Calculated properties

crystal & symmetry & system & method & remark & result \\
\hline
Li2ScBiS4 & C2/m & (010) surface, 3.8 Å film & PBEsol & - & mean distance to the nearest neighbour 2.401 Å; distance between the film's outermost nuclei 2.447 Å; shortest distance between two atoms 2.380 Å \\
orthorhombic ZrNiGe$_{2}$ & Pmn2$_{1}$, No. 31 & (1 0 0) face, d$_{slab}$ = 3.9 Å & r2SCAN & - & calculated band gap 0.00 eV \\
cubic LiPt$_{2}$ & Fd$\bar{3}$m, No. 227 & cadmium-for-lithium substitution (Cd$_{\mathrm{Li}}$), 1 out of 8 & PBE & - & lattice constant a 7.449 Å; mean distance from the doped site to its 16 nearest neighbours 3.144 Å; change in volume per atom 0.694 % \\
GeSiO4 & I41md & (110) surface, 6.5 Å film & PBE & - & surface energy 0.81 J/m² \\
trigonal TlAlPAs & P3m1, No. 156 & cadmium-for-thallium substitution (Cd$_{\mathrm{Tl}}$), 1 out of 9 & PBEsol & - & calculated gap between filled and empty levels 0.000 eV \\
tetragonal RuCuAl$_{2}$ & P4/mmm, No. 123 & (1 1 0) face, d$_{slab}$ = 8.7 Å & LDA & - & density of states within about 0.2 eV of the Fermi level 0.439 states/eV per atom \\
tetragonal K$_{3}$NaIn$_{4}$Te$_{8}$ & P422, No. 89 & - & r2SCAN & - & formation energy -0.85 eV per atom \\
Ta3B2 & - & (100) film, about 9 Å thick & PBE & - & lattice constant a 3.300 Å; lattice constant b 6.206 Å; mean distance to the nearest neighbour 2.172 Å; height between the outermost atoms 8.070 Å \\
H2Zn4AsPO10 & P1 & - & revTPSS & doubtful: it includes the strain energy of another functional's geometry & formation energy -1.47 eV per atom \\
In10SbP3As6 & P1 & - & PBEsol & - & volume 28.0 Å³ per atom \\
monoclinic In$_{3}$Ga$_{3}$As$_{5}$P & Cm, No. 8 & - & HSE06 & - & calculated band gap 0.59 eV \\
barium sulphide (BaS) & - & (110)-oriented film, roughly 11 Å in thickness, outermost Ba sites occupied by Ca & HSE06@PBE & - & ionization potential 5.21 eV \\